Simulation summary

Crystal  Symmetry  Method  Result
RbRaNbS₄ (rubidium radium niobium sulfide)  No. 11  r2SCAN+rVV10  electron effective mass along b 0.83 m_0; m_e* (6° from [001]) 2.1 m_0; m_n* at 6° to the bc-plane normal 3.2 m_0
GeNa₄S₄  No. 114  r2SCAN meta-GGA  m_n* parallel to the (001) plane 0.78 m_0; electron effective mass along [001] 0.85 m_0
FeSeO4  Pnma  r2SCAN+U  electron effective mass along the a axis 0.45 m_0; electron effective mass along [001] 0.54 m_0; electron effective mass along b 0.58 m_0
TcAlSi (technetium aluminum silicide)  No. 129  r2SCAN meta-GGA  m_n* parallel to the (001) plane 0.81 m_0; electron effective mass along [001] 0.44 m_0
AsCl₆KTl₂  No. 148  r2SCAN+rVV10  m_n* parallel to the (001) plane 1.6 m_0; electron effective mass along [001] 1.0 m_0
RbSrUBr₆ (rubidium strontium uranium bromide)  No. 163  r2SCAN+U  m_n* parallel to the (001) plane 12 m_0
LaP₇ (lanthanum phosphide)  No. 14  r2SCAN meta-GGA  m_n* at 12° to the bc-plane normal 0.38 m_0; m_e* (12° from [001]) 2.8 m_0; electron effective mass along b 3.0 m_0
AuInSnS₃ (gold indium tin sulfide)  No. 63  r2SCAN meta-GGA  electron effective mass along the a axis 0.41 m_0; electron effective mass along [001] 0.52 m_0; electron effective mass along b 0.56 m_0